Calculations on ordered Mg₀.₅Cd₀.₅Te [#115] ((001) plane strained biaxially by -1.2%) with GW (G0W0 from r2SCAN) yield a theoretical minimum vertical band gap of 2.706 eV.
Calculations on orthorhombic caesium lead bromide (uniaxial strain ∥ [010]: +0.8%) with DFT (PBEsol) yield a softest optical mode frequency at q = 0 (negative if unstable) of 18.70 1/cm, an average high-frequency dielectric constant of 4.084 and a static refractive index n(0) averaged over directions of 2.021.
With DFT (PBEsol), we obtain for Cu3Ir [I4/mmm] a ΔH_f of 0.2 eV atom⁻¹.
Calculations on barium trisulfide (BaS₃) [#41] with DFT (PBEsol) (remark: without LO-TO splitting) yield a highest phonon wavenumber at q = 0 (without LO–TO splitting) of 470 1/cm.
With r2SCAN meta-GGA, we obtain for CSi₂ [#12] a density of 2.837 g cm⁻³, a mean nearest-neighbour (NN) spacing of 1.822 Å, a lattice parameter a of 11.21 Å, a unit-cell edge length b of 3.260 Å, a unit-cell edge length c of 4.837 Å and a conventional unit cell angle β of 115.5 deg.
Calculations on VGeP [#107] with N12 (remark: without LO-TO splitting) yield a highest phonon wavenumber at q = 0 (without LO–TO splitting) of 333 1/cm.
With PET-OMAD-S+D3(BJ) (machine-learned potential), we obtain for Cu3AuI4 [P-43m] a B_0 of 55 GPa.
Calculations on Pb₂SnSTe₂ [#156] (ε_biax = +1.6% in the (0001) plane, all other strains zero) with HSE06 hybrid DFT yield a theoretical band-gap energy of 0.9 eV.
Calculations on sodium lutetium sulfide (NaLuS₂) [#166] ((0001) plane strained biaxially by -1.5%) with rev-vdW-DF2 yield an elastic strain energy of 4.480 meV/atom and a mean in-plane stress σ_∥ (positive = tensile) of -1.911 GPa.
With HSE06 hybrid DFT, we obtain for K₂CdCl₄ [#12] a density of 2.768 g cm⁻³, a mean nearest-neighbour (NN) spacing of 2.778 Å, a unit-cell edge length b of 4.058 Å, a unit-cell edge length c of 8.275 Å, a conventional unit cell angle β of 119.6 deg and an average distance between each Cl atom and its closest neighbour of 2.641 Å.
Calculations on MgLaCu₂ [#166] with r2SCAN meta-GGA yield a ΔH_f of -0.2 eV atom⁻¹.
Calculations on digallium trisulfide (Ga₂S₃) [#44] ((001) plane strained biaxially by +0.5%) with SCAN+rVV10 yield an elastic strain energy of 0.259 meV/atom and a mean in-plane stress σ_∥ (positive = tensile) of 0.348 GPa.
With DFT-LDA, we obtain for Hf₂PdTe₃Se₃ [#146] (remark: doubtful: the gap is so narrow that the bands may be crossed or inverted) a theoretical band-gap energy of 0.1 eV.
With HSE06 hybrid DFT, we obtain for MnFePt₂ [#119] (remark: without LO-TO splitting) a highest phonon wavenumber at q = 0 (without LO–TO splitting) of 227 1/cm.
Calculations on Ga₇Sb₅As₂ [#160] with DFT (PBEsol) yield a softest optical mode frequency at q = 0 (negative if unstable) of 27.17 1/cm.
Calculations on BeCd₂Se₃ [#156] with DFT (PBEsol) yield a ΔH_f of -0.5 eV atom⁻¹.
With HSE06 hybrid DFT, we obtain for Os2AlInO8 [P-1] (remark: doubtful) a ΔH_f of -1.5 eV atom⁻¹.
Calculations on Ca₂OS [#166] with DFT (PBEsol) (remark: without LO-TO splitting) yield a highest phonon wavenumber at q = 0 (without LO–TO splitting) of 351 1/cm.
With HSE06+D3(BJ), we obtain for PtSeTe [#164] (uniaxial strain ∥ [11̄00]: -0.75%) a volume per atom of 21 A^3/atom.
With HSE06 hybrid DFT, we obtain for L12 CrPt₃ a theoretical band-gap energy of 0.0 eV.
Calculations on Pt4Zn [I4/m] with HISS yield a B_0 of 238 GPa.
Calculations on BaSr₂H₃O₃Br₃ [#146] with r2SCAN+D4 yield an average electron effective mass of 0.36 m_0.
With SOGGA, we obtain for KLiZnTe₂ [#119] an elastic stiffness coefficient c33 of 40.63 GPa, an elastic stiffness coefficient c44 of 7.65 GPa, a Hill-averaged Poisson ratio of 0.290, a longitudinal wave velocity of the polycrystalline aggregate of 3.007 km/s, an aggregate shear-wave velocity V_S of 1.635 km/s and a Debye temperature from elastic wave velocities of 180.5 K.
With vdW-DF3-opt2, we obtain for TaIrRhAl [I-4m2] a ΔH_f of -0.8 eV atom⁻¹.